According to ωB97X-D3(BJ), gaseous Al(iBu) (name: isobutylaluminium) has a Hirshfeld charge on the Al atom of 0.19 e and a Hirshfeld charge on the isobutyl ligand of -0.19 e. At the optB88-vdW on rev-vdW-DF2 geometries level, an ordered monolayer of the thiol C11H24OS (R-SH → RS* + ½ H2, R = 11-hydroxyundecyl) on pristine TiN(100) (surface density 4.48 molecules per nm², 2 in each cell) (remark: this kind of calculation missed its lab check; such changes were mostly too negative; noisy by about 0.05 eV) shows a change in work function on coating of 0.93 eV. At the harmonic transition-state theory on rev-vdW-DF2 level, the reaction Ru(C6H6)(chd)* → Ru(cyclo[CCHCHCHCHCH])(chd)* + H* on Ru(10-15) (chd: 1,3-cyclohexadiene) (remark: this method missed its lab check on barriers) shows a log10 of the forward rate constant in s⁻¹ (200 °C) of 11.7, a log10 of the forward rate constant in s⁻¹ (300 °C) of 12.0, a log10 of the forward rate constant in s⁻¹ (400 °C) of 12.2, a log10 of the backward rate constant in s⁻¹ (300 °C, per site at unit coverages) of -6.0 and a log10 of the reaction probability per collision from the gas (300 °C) of 0.0. According to r2SCAN+rVV10, perovskite-type LaAlO₃ (film orientation: (001), biaxial strain: +1%, space group: Imma, No. 74) (remark: not checked against measurements) has a strain energy relative to the stress-free cell of 11.0 meV per formula unit and a mean in-plane stress (positive if tensile) of 3.4 GPa. According to RPBE ΔSCF on r2SCAN+rVV10 geometries, a Cl atom (bonded to Al, and to Ni of the surface) of intact adsorbed AlCl3 on bare Pnma-NiSi(010) (shortest cell edge along b) (surface concentration Γ = 0.89 nm⁻²) (remark: its lab check passed, but had no case like this; the thin slab distorts; the surface is metastable, as it has a lower form) has a core-level Cl 2p3/2 binding energy (from the Fermi level, calibrated to one measured line) of 199.00 eV. According to transition-state theory on CCSD(T)//PBE0-D3(BJ), the gas-phase reaction AlMe2(NEt2) → AlHMe2 + EtN=CHMe (remark: not checked against measurements; the saddle lies below the separated products) has a log10 of the high-pressure rate constant in s⁻¹ (200 °C) of -3.4, a log10 of the high-pressure rate constant in s⁻¹ (300 °C) of -0.5 and a log10 of the high-pressure rate constant in s⁻¹ (400 °C) of 1.6. At the r2SCAN-D4/SMD//B3LYP-D4 with no outer waters level, the aqueous conversion of [NbO(O2)(OH)2(H2O)2]⁻ (distorted pentagonal bipyramidal, singlet, ligand bound by 2 O) to [NbO(O2)(OH)2]⁻ (trigonal bipyramidal, singlet, ligand bound by 2 O) (balanced by liquid water; ligand, in any protonation state: peroxide) (remark: not checked against measurements) shows a standard Gibbs energy change at 25 °C of -12.2 kJ/mol. At the transition-state theory on r2SCAN+rVV10 level, (cyclopentadienyl)tris(dimethylamido)hafnium adsorbed on a full inhibitor layer of diethyl sulfide (bound by Et2S → C4H9S* + ½ H2; 2.7 per nm²), less one molecule per cell, on bare Cu(111) (1.48 nm² cell) (remark: not checked against measurements; with estimated vibrations) shows a Arrhenius activation energy of molecular desorption (250 °C) of 0.88 eV, a log10 of the prefactor of molecular desorption in s⁻¹ (250 °C) of 19.1, a log10 of the rate constant of molecular desorption in s⁻¹ (150 °C) of 8.6, a log10 of the rate constant of molecular desorption in s⁻¹ (250 °C) of 10.7 and a log10 of the rate constant of molecular desorption in s⁻¹ (350 °C) of 12.0.